According to DFT (PBE), CoIr₂ (P-3m1, #164) has a total magnetic moment per atom of 0.5 μB/atom.